{"formula": "orthorhombic ScNi₄Ga", "sg": "Cmmm, no. 65", "xc": "r2SCAN meta-GGA", "DOS near EF (about ±0.4 eV) [states/eV per atom]": 0.648}
{"formula": "tetragonal Co₃Pd", "sg": "P4/mmm, no. 123", "case": "neutral B interstitial (Bᵢ), calculated in a cell of 32 atoms", "xc": "DFT (PBEsol)", "DOS near EF (about ±0.4 eV) [states/eV per atom]": 1.064, "spin polarization near the Fermi level [%]": -61.94, "maximum local spin moment [μ_B]": 1.777}
{"formula": "NiSi2", "sg": "Fm-3m", "case": "Mo substituting for Ni, 1 in 16", "xc": "DFT-LDA", "remark": "doubtful", "DOS near EF (about ±0.4 eV) [states/eV per atom]": 0.315}
{"formula": "tetragonal NbMoNi₂Al₄", "sg": "P4̄m2, no. 115", "xc": "r2SCAN meta-GGA", "DOS near EF (about ±0.4 eV) [states/eV per atom]": 0.814}
{"formula": "trigonal Hf₂ZrNb₂S₁₀", "sg": "P3m1, no. 156", "case": "Ta at the Nb position (TaNb) (site 1 of 2), substituted fraction x = 1/6", "xc": "HSE06+D3(BJ)", "DOS near EF (about ±0.4 eV) [states/eV per atom]": 0.252}
{"formula": "tetragonal Ag₉Ga₂Sn", "sg": "P4/mmm, no. 123", "case": "neutral vacant Ag site (VAg) (site 2 of 4), calculated in a cell of 24 atoms", "xc": "DFT (PBEsol)", "remark": "doubtful", "DOS near EF (about ±0.4 eV) [states/eV per atom]": 0.346}
{"formula": "rhombohedral TiTa₂NbMo₄", "sg": "R3̄m, no. 166", "case": "neutral vacant Nb site (VNb), calculated in a cell of 32 atoms", "xc": "r2SCAN+SOC", "DOS near EF (about ±0.4 eV) [states/eV per atom]": 0.918}
{"formula": "inverse perovskite Ca₃TlN", "case": "neutral vacant Ca site (VCa), calculated in a cell of 40 atoms", "xc": "HSE06 hybrid DFT", "DOS near EF (about ±0.4 eV) [states/eV per atom]": 0.526}